Relaxed structures from a DFT study of Ag on Ir's site at the 1/2⟨110⟩ 60° dislocation in Ir (Fm-3m)

They can include metastable forms and reference structures, such as a clean host or a free molecule. Learned potentials proposed many of the starting structures, and made any amorphous part.

The defect in the dipole's cell (AgIr629), relaxed in PBEsol with the first 426 atoms held:
630
Lattice="41.2196 0 -0.6772 1.2199 26.5685 0.7014 0 0 8.1259" pbc="T T T"
Ir 24.336 1.26 -0.314
Ir 26.027 3.374 -0.24
Ir 32.51 5.323 -0.163
Ir 27.737 5.492 -0.171
Ir 22.82 5.698 -0.175
Ir 40.429 3.069 -0.131
Ir 37.247 5.254 -0.142
Ir 34.148 7.5 -0.118
Ir 38.822 7.468 -0.115
Ir 29.502 7.641 -0.119
Ir 24.94 7.872 -0.109
Ir 20.484 8.04 -0.073
Ir 35.735 9.694 -0.085
Ir 40.367 9.702 -0.11
Ir 31.114 9.81 -0.072
Ir 26.536 10.019 -0.053
Ir 16.011 7.983 0.024
Ir 21.998 10.23 -0.01
Ir 28.119 12.183 -0.007
Ir 23.564 12.403 0.025
Ir 17.475 10.246 0.074
Ir 19.005 12.484 0.07
Ir 25.146 14.57 0.064
Ir 15.953 14.682 0.139
Ir 20.551 14.695 0.09
Ir 22.118 16.889 0.12
Ir 12.946 10.178 0.213
Ir 14.444 12.432 0.158
Ir 11.351 14.57 0.23
Ir 23.715 19.074 0.159
Ir 11.497 7.925 0.259
Ir 9.859 12.287 0.304
Ir 23.893 25.694 0.313
Ir 8.376 9.992 0.387
Ir 5.27 12.09 0.448
Ir 6.76 14.384 0.36
Ir 2.274 7.549 0.544
Ir 6.922 7.704 0.468
Ir 3.773 9.811 0.503
Ir 2.463 0.949 0.604
Ir 3.997 3.19 0.607
Ir 0.762 5.301 0.563
Ir 5.506 5.436 0.586
Ir 0.671 11.952 0.553
Ir 7.292 1.122 0.678
Ir 8.803 3.365 0.669
Ir 10.305 5.602 0.677
Ir 12.145 1.304 0.775
Ir 17.028 1.386 0.948
Ir 13.699 3.519 0.879
Ir 21.9 1.357 1.022
Ir 18.641 3.585 1.041
Ir 23.597 3.489 1.104
Ir 15.245 5.711 1.092
Ir 34.88 5.274 1.2
Ir 39.614 5.263 1.228
Ir 30.131 5.398 1.186
Ir 25.317 5.599 1.183
Ir 20.22 5.746 1.175
Ir 36.484 7.469 1.239
Ir 41.159 7.496 1.235
Ir 31.819 7.558 1.235
Ir 27.206 7.746 1.238
Ir 18.258 8.008 1.315
Ir 22.705 7.995 1.259
Ir 33.421 9.737 1.276
Ir 38.051 9.682 1.26
Ir 28.818 9.905 1.289
Ir 24.265 10.141 1.319
Ir 19.733 10.259 1.379
Ir 25.842 12.299 1.363
Ir 21.284 12.469 1.398
Ir 22.851 14.649 1.43
Ir 5.482 23.209 1.39
Ir 6.988 25.452 1.382
Ir 13.752 7.978 1.495
Ir 15.216 10.219 1.49
Ir 16.726 12.467 1.462
Ir 13.652 14.636 1.533
Ir 18.251 14.704 1.465
Ir 24.428 16.827 1.468
Ir 15.171 16.891 1.512
Ir 19.802 16.921 1.481
Ir 12.038 19.034 1.535
Ir 16.707 19.131 1.51
Ir 21.382 19.122 1.511
Ir 8.789 21.141 1.481
Ir 13.537 21.285 1.504
Ir 18.272 21.353 1.531
Ir 10.291 23.387 1.456
Ir 15.081 23.522 1.514
Ir 11.82 25.629 1.454
Ir 12.154 12.372 1.579
Ir 9.054 14.484 1.645
Ir 10.546 16.768 1.584
Ir 7.398 18.868 1.626
Ir 23.007 21.306 1.554
Ir 24.653 23.467 1.613
Ir 19.867 23.557 1.579
Ir 16.652 25.742 1.564
Ir 21.483 25.749 1.647
Ir 9.222 7.81 1.74
Ir 10.664 10.097 1.656
Ir 7.565 12.187 1.735
Ir 5.95 16.577 1.71
Ir 6.079 9.893 1.807
Ir 4.466 14.286 1.794
Ir 1.602 3.119 1.934
Ir 3.131 5.362 1.928
Ir 4.603 7.618 1.871
Ir 1.461 9.747 1.895
Ir 2.972 12.011 1.86
Ir 4.875 1.031 1.997
Ir 6.399 3.274 1.99
Ir 7.892 5.521 1.958
Ir 9.719 1.218 2.072
Ir 11.224 3.461 2.081
Ir 14.583 1.353 2.225
Ir 19.468 1.397 2.347
Ir 16.165 3.555 2.34
Ir 12.782 5.647 2.277
Ir 24.336 1.26 2.395
Ir 21.138 3.581 2.435
Ir 26.027 3.374 2.469
Ir 32.51 5.323 2.546
Ir 27.737 5.492 2.538
Ir 17.706 5.741 2.507
Ir 22.82 5.698 2.534
Ir 40.429 3.069 2.577
Ir 37.247 5.254 2.567
Ir 34.148 7.5 2.59
Ir 38.822 7.468 2.594
Ir 29.502 7.641 2.589
Ir 24.94 7.872 2.6
Ir 20.484 8.04 2.636
Ir 35.735 9.694 2.624
Ir 40.367 9.702 2.598
Ir 31.114 9.81 2.636
Ir 16.011 7.983 2.732
Ir 26.536 10.019 2.656
Ir 21.998 10.23 2.698
Ir 28.119 12.183 2.702
Ir 23.564 12.403 2.733
Ir 4.559 25.355 2.693
Ir 17.475 10.246 2.783
Ir 19.005 12.484 2.778
Ir 25.146 14.57 2.772
Ir 15.953 14.682 2.848
Ir 20.551 14.695 2.799
Ir 17.486 16.921 2.847
Ir 22.118 16.889 2.828
Ir 6.395 21.055 2.807
Ir 11.166 21.22 2.848
Ir 7.888 23.301 2.78
Ir 12.688 23.464 2.837
Ir 9.407 25.544 2.772
Ir 12.946 10.178 2.922
Ir 14.444 12.432 2.867
Ir 11.351 14.57 2.938
Ir 12.857 16.839 2.896
Ir 9.711 18.96 2.923
Ir 14.371 19.093 2.871
Ir 19.045 19.142 2.863
Ir 23.715 19.074 2.867
Ir 15.905 21.333 2.87
Ir 20.639 21.343 2.898
Ir 17.475 23.554 2.904
Ir 14.233 25.7 2.857
Ir 11.497 7.925 2.968
Ir 9.859 12.287 3.013
Ir 8.244 16.68 2.993
Ir 22.258 23.529 2.953
Ir 23.893 25.694 3.022
Ir 19.07 25.762 2.969
Ir 8.376 9.992 3.096
Ir 6.76 14.384 3.069
Ir 5.106 18.754 3.079
Ir 6.922 7.704 3.177
Ir 3.773 9.811 3.212
Ir 5.27 12.09 3.156
Ir 2.463 0.949 3.312
Ir 3.997 3.19 3.316
Ir 0.762 5.301 3.272
Ir 5.506 5.436 3.295
Ir 2.274 7.549 3.253
Ir 0.671 11.952 3.262
Ir 7.292 1.122 3.386
Ir 8.803 3.365 3.377
Ir 10.305 5.602 3.386
Ir 12.145 1.304 3.484
Ir 13.699 3.519 3.587
Ir 17.028 1.386 3.657
Ir 21.9 1.357 3.731
Ir 18.641 3.585 3.749
Ir 23.597 3.489 3.813
Ir 15.245 5.711 3.801
Ir 34.88 5.274 3.908
Ir 39.614 5.263 3.937
Ir 30.131 5.398 3.894
Ir 25.317 5.599 3.892
Ir 20.22 5.746 3.883
Ir 36.484 7.469 3.947
Ir 41.159 7.496 3.944
Ir 31.819 7.558 3.943
Ir 27.206 7.746 3.947
Ir 18.258 8.008 4.023
Ir 22.705 7.995 3.968
Ir 33.421 9.737 3.985
Ir 38.051 9.682 3.968
Ir 28.818 9.905 3.998
Ir 24.265 10.141 4.028
Ir 19.733 10.259 4.088
Ir 25.842 12.299 4.071
Ir 21.284 12.469 4.106
Ir 22.851 14.649 4.139
Ir 5.482 23.209 4.098
Ir 6.988 25.452 4.091
Ir 13.752 7.978 4.203
Ir 15.216 10.219 4.199
Ir 16.726 12.467 4.17
Ir 13.652 14.636 4.241
Ir 18.251 14.704 4.174
Ir 24.428 16.827 4.177
Ir 15.171 16.891 4.221
Ir 19.802 16.921 4.19
Ir 12.038 19.034 4.244
Ir 16.707 19.132 4.218
Ir 21.382 19.122 4.219
Ir 8.789 21.141 4.19
Ir 13.537 21.285 4.213
Ir 18.272 21.353 4.239
Ir 10.291 23.387 4.164
Ir 15.081 23.522 4.222
Ir 11.82 25.629 4.163
Ir 12.154 12.372 4.288
Ir 10.546 16.768 4.292
Ir 7.398 18.868 4.335
Ir 23.007 21.306 4.263
Ir 24.653 23.467 4.322
Ir 19.867 23.557 4.287
Ir 16.652 25.742 4.273
Ir 9.222 7.81 4.449
Ir 10.664 10.097 4.365
Ir 7.565 12.187 4.444
Ir 9.054 14.484 4.353
Ir 5.95 16.577 4.419
Ir 21.483 25.749 4.355
Ir 6.079 9.893 4.516
Ir 4.466 14.286 4.503
Ir 1.602 3.119 4.642
Ir 3.131 5.362 4.637
Ir 4.603 7.618 4.579
Ir 1.461 9.747 4.604
Ir 2.972 12.011 4.569
Ir 4.875 1.031 4.705
Ir 6.399 3.274 4.699
Ir 7.892 5.521 4.667
Ir 9.719 1.218 4.78
Ir 11.224 3.461 4.79
Ir 14.583 1.353 4.933
Ir 16.165 3.555 5.048
Ir 12.782 5.647 4.985
Ir 24.336 1.26 5.103
Ir 19.468 1.397 5.056
Ir 21.138 3.581 5.144
Ir 26.027 3.374 5.178
Ir 27.737 5.492 5.246
Ir 17.706 5.741 5.216
Ir 22.82 5.698 5.243
Ir 40.429 3.069 5.286
Ir 32.51 5.323 5.254
Ir 37.247 5.254 5.275
Ir 34.148 7.5 5.299
Ir 38.822 7.468 5.302
Ir 29.502 7.641 5.298
Ir 24.94 7.872 5.308
Ir 20.484 8.04 5.344
Ir 35.735 9.694 5.333
Ir 40.367 9.702 5.307
Ir 31.114 9.81 5.345
Ir 16.011 7.983 5.441
Ir 26.536 10.019 5.365
Ir 21.998 10.23 5.407
Ir 28.119 12.183 5.411
Ir 23.564 12.403 5.442
Ir 4.559 25.355 5.402
Ir 17.475 10.246 5.492
Ir 19.005 12.484 5.487
Ir 25.146 14.57 5.481
Ir 20.551 14.695 5.508
Ir 22.118 16.889 5.537
Ir 6.395 21.055 5.516
Ir 7.888 23.301 5.489
Ir 12.688 23.464 5.546
Ir 9.407 25.544 5.481
Ir 12.946 10.178 5.63
Ir 14.444 12.432 5.576
Ir 11.351 14.57 5.647
Ir 15.953 14.682 5.556
Ir 12.857 16.839 5.605
Ir 17.486 16.921 5.556
Ir 9.711 18.96 5.631
Ir 14.371 19.093 5.58
Ir 19.045 19.142 5.572
Ir 23.715 19.074 5.576
Ir 11.166 21.22 5.557
Ir 15.905 21.333 5.579
Ir 20.639 21.343 5.607
Ir 17.475 23.554 5.613
Ir 14.233 25.7 5.565
Ir 11.497 7.925 5.676
Ir 9.859 12.287 5.722
Ir 8.244 16.68 5.702
Ir 22.258 23.529 5.662
Ir 23.893 25.694 5.73
Ir 19.07 25.762 5.678
Ir 8.376 9.992 5.804
Ir 6.76 14.384 5.778
Ir 5.106 18.754 5.788
Ir 6.922 7.704 5.885
Ir 3.773 9.811 5.921
Ir 5.27 12.09 5.865
Ir 2.463 0.949 6.021
Ir 3.997 3.19 6.024
Ir 0.762 5.301 5.981
Ir 5.506 5.436 6.003
Ir 2.274 7.549 5.961
Ir 0.671 11.952 5.971
Ir 7.292 1.122 6.095
Ir 8.803 3.365 6.086
Ir 10.305 5.602 6.094
Ir 12.145 1.304 6.192
Ir 13.699 3.519 6.296
Ir 17.028 1.386 6.366
Ir 21.9 1.357 6.439
Ir 23.597 3.489 6.521
Ir 18.641 3.585 6.458
Ir 15.245 5.711 6.509
Ir 34.88 5.274 6.617
Ir 39.614 5.263 6.645
Ir 30.131 5.398 6.603
Ir 25.317 5.599 6.6
Ir 20.22 5.746 6.592
Ir 36.484 7.469 6.656
Ir 41.159 7.496 6.652
Ir 31.819 7.558 6.652
Ir 27.206 7.746 6.655
Ir 18.258 8.008 6.732
Ir 22.705 7.995 6.677
Ir 33.421 9.737 6.694
Ir 38.051 9.682 6.677
Ir 28.818 9.905 6.707
Ir 24.265 10.141 6.737
Ir 19.733 10.259 6.796
Ir 25.842 12.299 6.78
Ir 21.284 12.469 6.815
Ir 22.851 14.649 6.848
Ir 5.482 23.209 6.807
Ir 6.988 25.452 6.799
Ir 13.752 7.978 6.912
Ir 15.216 10.219 6.908
Ir 16.726 12.467 6.879
Ir 18.251 14.704 6.882
Ir 24.428 16.827 6.886
Ir 15.171 16.891 6.929
Ir 19.802 16.921 6.899
Ir 16.707 19.132 6.927
Ir 21.382 19.122 6.928
Ir 8.789 21.141 6.899
Ir 13.537 21.285 6.922
Ir 18.272 21.353 6.948
Ir 10.291 23.387 6.873
Ir 15.081 23.522 6.931
Ir 11.82 25.629 6.871
Ir 12.154 12.372 6.997
Ir 13.652 14.636 6.95
Ir 10.546 16.768 7.001
Ir 7.398 18.868 7.043
Ir 12.038 19.034 6.952
Ir 23.007 21.306 6.971
Ir 24.653 23.467 7.03
Ir 19.867 23.557 6.996
Ir 16.652 25.742 6.982
Ir 10.664 10.097 7.074
Ir 9.054 14.484 7.062
Ir 5.95 16.577 7.128
Ir 21.483 25.749 7.064
Ir 9.222 7.81 7.158
Ir 6.079 9.893 7.224
Ir 7.565 12.187 7.153
Ir 4.466 14.286 7.211
Ir 3.131 5.362 7.346
Ir 4.603 7.618 7.288
Ir 1.461 9.747 7.313
Ir 2.972 12.011 7.277
Ir 4.875 1.031 7.414
Ir 1.602 3.119 7.351
Ir 6.399 3.274 7.407
Ir 7.892 5.521 7.376
Ir 9.719 1.218 7.489
Ir 11.224 3.461 7.498
Ir 14.583 1.353 7.642
Ir 12.782 5.647 7.694
Ir 19.468 1.397 7.765
Ir 16.165 3.555 7.757
Ir 21.138 3.581 7.852
Ir 17.706 5.741 7.925
Ir 4.559 25.355 8.11
Ir 6.395 21.055 8.225
Ir 7.888 23.301 8.198
Ir 9.407 25.544 8.19
Ir 12.857 16.839 8.313
Ir 17.486 16.921 8.265
Ir 9.711 18.96 8.34
Ir 14.371 19.093 8.289
Ir 19.045 19.142 8.28
Ir 11.166 21.22 8.266
Ir 15.905 21.333 8.287
Ir 20.639 21.343 8.316
Ir 12.688 23.464 8.254
Ir 17.475 23.554 8.321
Ir 14.233 25.7 8.274
Ir 8.244 16.68 8.411
Ir 22.258 23.529 8.371
Ir 19.07 25.762 8.387
Ir 5.106 18.754 8.497
Ir 34.019 0.868 -0.258
Ir 29.19 1.041 -0.291
Ir 38.843 0.851 -0.189
Ir 35.643 3.056 -0.191
Ir 30.856 3.168 -0.223
Ir 37.292 11.9 -0.064
Ir 38.824 14.131 -0.055
Ir 40.339 16.375 -0.077
Ir 41.806 18.624 -0.061
Ir 32.692 11.983 -0.033
Ir 34.266 14.153 0.001
Ir 29.709 14.353 0.036
Ir 35.823 16.354 0.028
Ir 31.287 16.512 0.08
Ir 26.728 16.741 0.107
Ir 37.306 18.604 0.092
Ir 32.882 18.662 0.137
Ir 28.342 18.903 0.156
Ag 35.191 20.865 0.209
Ir 30.15 21.055 0.212
Ir 25.38 21.24 0.206
Ir 40.26 20.882 0.28
Ir 31.912 23.158 0.285
Ir 27.053 23.381 0.269
Ir 28.729 25.501 0.339
Ir 3.664 16.476 0.444
Ir 36.914 23.045 0.358
Ir 38.484 25.223 0.435
Ir 33.594 25.277 0.367
Ir 2.172 14.21 0.515
Ir 41.792 23.077 0.474
Ir 36.43 0.844 1.125
Ir 31.609 0.943 1.077
Ir 26.765 1.152 1.052
Ir 33.253 3.095 1.146
Ir 28.447 3.266 1.123
Ir 38.035 3.048 1.188
Ir 34.992 11.922 1.308
Ir 39.59 11.914 1.265
Ir 30.4 12.072 1.334
Ir 36.547 14.116 1.332
Ir 41.104 14.159 1.254
Ir 38.081 16.354 1.335
Ir 3.971 20.986 1.341
Ir 2.136 25.282 1.273
Ir 31.985 14.236 1.373
Ir 27.43 14.466 1.405
Ir 33.551 16.391 1.412
Ir 39.55 18.613 1.392
Ir 29.015 16.633 1.45
Ir 35.094 18.523 1.48
Ir 30.626 18.791 1.504
Ir 26.037 19 1.513
Ir 32.531 20.925 1.577
Ir 37.847 20.86 1.605
Ir 27.758 21.152 1.565
Ir 29.463 23.278 1.631
Ir 34.314 23.07 1.685
Ir 36.027 25.209 1.748
Ir 31.156 25.388 1.706
Ir 26.308 25.606 1.682
Ir 2.839 18.653 1.85
Ir 39.338 23.05 1.756
Ir 0.051 0.89 1.906
Ir 1.385 16.409 1.884
Ir 40.92 25.249 1.853
Ir 29.188 1.043 2.417
Ir 1.493 20.937 2.434
Ir 34.021 0.87 2.451
Ir 38.85 0.856 2.522
Ir 35.642 3.055 2.517
Ir 30.854 3.17 2.486
Ir 37.293 11.899 2.644
Ir 40.339 16.377 2.632
Ir 41.807 18.622 2.645
Ir 32.691 11.982 2.676
Ir 38.824 14.132 2.654
Ir 34.265 14.15 2.709
Ir 29.709 14.352 2.744
Ir 35.824 16.337 2.734
Ir 3.049 23.118 2.667
Ir 31.288 16.512 2.788
Ir 26.727 16.74 2.815
Ir 37.306 18.598 2.797
Ir 32.871 18.652 2.842
Ir 28.341 18.901 2.864
Ir 30.147 21.052 2.927
Ir 25.374 21.24 2.916
Ir 35.225 20.872 2.95
Ir 40.268 20.886 2.991
Ir 36.829 23.003 3.042
Ir 31.888 23.158 2.997
Ir 27.049 23.381 2.978
Ir 28.73 25.501 3.047
Ir 38.467 25.212 3.145
Ir 33.592 25.278 3.08
Ir 2.172 14.21 3.224
Ir 3.664 16.477 3.153
Ir 41.792 23.083 3.181
Ir 36.431 0.843 3.833
Ir 31.614 0.932 3.785
Ir 26.764 1.153 3.761
Ir 28.448 3.265 3.831
Ir 38.034 3.048 3.897
Ir 33.25 3.096 3.854
Ir 34.993 11.923 4.016
Ir 39.591 11.914 3.973
Ir 30.4 12.073 4.043
Ir 36.544 14.129 4.042
Ir 41.104 14.158 3.961
Ir 38.084 16.357 4.043
Ir 2.135 25.282 3.982
Ir 31.984 14.238 4.082
Ir 27.431 14.467 4.114
Ir 33.554 16.395 4.12
Ir 39.552 18.616 4.101
Ir 3.973 20.985 4.051
Ir 29.015 16.632 4.159
Ir 35.091 18.554 4.172
Ir 30.621 18.785 4.212
Ir 26.038 19.001 4.222
Ir 32.636 20.939 4.275
Ir 37.792 20.865 4.3
Ir 27.767 21.153 4.272
Ir 29.463 23.281 4.339
Ir 34.349 23.036 4.378
Ir 31.15 25.393 4.413
Ir 26.308 25.606 4.391
Ir 39.334 23.043 4.46
Ir 36.036 25.211 4.46
Ir 0.051 0.889 4.615
Ir 1.385 16.409 4.593
Ir 2.839 18.653 4.558
Ir 40.913 25.245 4.561
Ir 29.188 1.043 5.127
Ir 1.474 20.937 5.137
Ir 34.022 0.871 5.16
Ir 38.849 0.855 5.229
Ir 35.643 3.055 5.227
Ir 30.854 3.17 5.194
Ir 40.339 16.375 5.34
Ir 37.293 11.899 5.352
Ir 32.692 11.982 5.384
Ir 38.824 14.132 5.362
Ir 34.264 14.151 5.419
Ir 35.824 16.339 5.443
Ir 41.808 18.619 5.354
Ir 3.052 23.116 5.374
Ir 29.709 14.352 5.453
Ir 31.288 16.511 5.498
Ir 26.727 16.74 5.525
Ir 37.305 18.599 5.511
Ir 32.867 18.651 5.554
Ir 28.342 18.901 5.574
Ir 35.245 20.845 5.595
Ir 30.146 21.052 5.62
Ir 25.375 21.24 5.623
Ir 40.271 20.883 5.699
Ir 31.894 23.16 5.7
Ir 27.049 23.381 5.686
Ir 36.823 22.997 5.782
Ir 38.465 25.211 5.85
Ir 33.591 25.28 5.784
Ir 28.73 25.5 5.755
Ir 2.172 14.21 5.933
Ir 3.664 16.476 5.861
Ir 41.797 23.081 5.893
Ir 36.429 0.844 6.541
Ir 31.608 0.944 6.494
Ir 26.764 1.152 6.47
Ir 28.447 3.266 6.54
Ir 38.034 3.048 6.606
Ir 33.252 3.095 6.562
Ir 34.992 11.922 6.725
Ir 39.59 11.914 6.682
Ir 36.546 14.116 6.75
Ir 41.104 14.159 6.67
Ir 2.136 25.282 6.69
Ir 30.4 12.072 6.751
Ir 31.984 14.235 6.792
Ir 27.43 14.465 6.823
Ir 33.551 16.391 6.828
Ir 38.081 16.355 6.753
Ir 39.552 18.611 6.805
Ir 3.977 20.985 6.76
Ir 29.014 16.633 6.868
Ir 35.089 18.521 6.86
Ir 30.626 18.793 6.923
Ir 26.037 19 6.93
Ir 32.519 20.92 6.971
Ir 37.847 20.852 6.99
Ir 27.758 21.152 6.981
Ir 29.462 23.279 7.048
Ir 34.313 23.072 7.065
Ir 31.154 25.387 7.122
Ir 26.308 25.605 7.099
Ir 39.338 23.047 7.165
Ir 36.024 25.205 7.169
Ir 0.051 0.89 7.324
Ir 1.385 16.409 7.302
Ir 2.839 18.653 7.267
Ir 40.922 25.247 7.268
Ir 1.493 20.936 7.848
Ir 3.048 23.118 8.082
